Q: What does PBEsol on HSE06 geometries give for an Al substitutional on Ge in α-quartz germanium dioxide (charge +1, spin 1, about C2 symmetry, nucleus: Ge with 4 O at 1.72 to 1.75 Å, 3.76 Å from the atom with the most spin, mean of 2 alike) (remark: the isotropic part lacks core polarization)?
A: The isotropic component of the germanium-73 hyperfine tensor is 2.25 MHz and the ⁷³Ge anisotropic hf coupling A_aniso (A∥ = A_iso + 2A_aniso) is -0.09 MHz.

Q: What does HSE06 hybrid DFT give for the Sb–vacancy pair in diamond-cubic germanium (space group Fd-3m) (at the measured lattice, charge 0, spin 1/2, about Cs symmetry, nucleus: Ge with 4 Ge at 2.45 to 2.47 Å, 2.47 Å from the atom with the most spin) (remark: the isotropic part lacks core polarization)?
A: The isotropic component of the germanium-73 hyperfine tensor is -6.95 MHz and the ⁷³Ge anisotropic hf coupling A_aniso (A∥ = A_iso + 2A_aniso) is -2.17 MHz.

Task: estimate the HSE06 hybrid DFT result for P on Ge's site next to Sb on Si's site in zinc-blende SiGe (space group F-43m) (an ordered alloy, charge +1, spin 1/2, about C3v symmetry, nucleus: Ge with 4 Si at 2.39 to 2.40 Å, 8.19 Å from the atom with the most spin, mean of 3 alike) (remark: the isotropic part lacks core polarization).
Answer: isotropic component of the germanium-73 hyperfine tensor -12.0 MHz and ⁷³Ge anisotropic hf coupling A_aniso (A∥ = A_iso + 2A_aniso) -0.56 MHz

Task: estimate the r2SCAN on HSE06 geometries result for Ge on Si's site next to S on O's site in alpha-quartz SiO2 (space group P3221) (charge -1, spin 1/2, about C1 symmetry, nucleus: Ge with 3 O at 1.81 to 1.84 Å and 1 S at 2.39 Å, part of the defect and with the most spin) (remark: a lower, rearranged state exists; the isotropic part lacks core polarization).
Answer: isotropic component of the germanium-73 hyperfine tensor -711 MHz and ⁷³Ge anisotropic hf coupling A_aniso (A∥ = A_iso + 2A_aniso) -11.2 MHz

Task: estimate the DD-PBE0 on HSE06 geometries result for the complex formed by a N interstitial and a Ge substitutional on Al in wurtzite aluminum nitride (space group P6_3mc) (charge -1, spin 1/2, about Cs symmetry, nucleus: Ge with 4 N at 1.79 to 2.03 Å, part of the defect and with the most spin) (remark: this charge is never the stable one; the isotropic part lacks core polarization).
Answer: isotropic component of the germanium-73 hyperfine tensor -400 MHz and ⁷³Ge anisotropic hf coupling A_aniso (A∥ = A_iso + 2A_aniso) -13.9 MHz

Task: estimate the DD-PBE0 on HSE06 geometries result for F on O's site next to Ge on Y's site in cubic Y2O3 (space group Ia-3) (charge -1, spin 1/2, on the Y site with 6 O at a mean 2.28 Å, about C1 symmetry, nucleus: Ge with 2 O at 1.89 to 1.92 Å, part of the defect and with the most spin) (remark: the isotropic part lacks core polarization).
Answer: isotropic component of the germanium-73 hyperfine tensor -57.5 MHz and ⁷³Ge anisotropic hf coupling A_aniso (A∥ = A_iso + 2A_aniso) -28.9 MHz

Q: What does r2SCAN on HSE06 geometries give for Ge on Zr's site next to Nb on Zr's site in monoclinic ZrO2 (space group P21/c) (charge 0, spin 1/2, about C1 symmetry, nucleus: Ge with 3 O at 1.84 to 1.86 Å, part of the defect and with the most spin) (remark: this charge is never the stable one; the isotropic part lacks core polarization)?
A: The isotropic component of the germanium-73 hyperfine tensor is -1010 MHz and the ⁷³Ge anisotropic hf coupling A_aniso (A∥ = A_iso + 2A_aniso) is -15.2 MHz.

Task: estimate the PBEsol on HSE06 geometries result for the complex formed by a Li substitutional on Ga and a Ge substitutional on Ga in wurtzite gallium nitride (charge +1, spin 1, about C1 symmetry, nucleus: Ge with 4 N at 1.83 to 1.90 Å, part of the defect, 3.87 Å from the atom with the most spin) (remark: the isotropic part lacks core polarization).
Answer: isotropic component of the germanium-73 hyperfine tensor 0.56 MHz and ⁷³Ge anisotropic hf coupling A_aniso (A∥ = A_iso + 2A_aniso) -0.04 MHz

Task: estimate the HSE06 hybrid DFT result for Ge on P's site in zinc-blende InP (space group F-43m) (charge 0, spin 1/2, about C1 symmetry, nucleus: Ge with 4 In at 2.57 to 2.70 Å, part of the defect and with the most spin) (remark: sensitive to the k-mesh; the isotropic part lacks core polarization).
Answer: isotropic component of the germanium-73 hyperfine tensor 8.19 MHz and ⁷³Ge anisotropic hf coupling A_aniso (A∥ = A_iso + 2A_aniso) -16.8 MHz

Q: What does PBEsol on HSE06 geometries give for the complex formed by a Ge substitutional on La and a F substitutional on O in hexagonal lanthanum oxide (charge +1, spin 1/2, on the O site with 6 La at a mean 2.73 Å, about Cs symmetry, nucleus: Ge with 4 O at 1.88 to 1.93 Å, part of the defect and with the most spin) (remark: this charge is never the stable one; the isotropic part lacks core polarization)?
A: The isotropic component of the germanium-73 hyperfine tensor is -644 MHz and the ⁷³Ge anisotropic hf coupling A_aniso (A∥ = A_iso + 2A_aniso) is -9.61 MHz.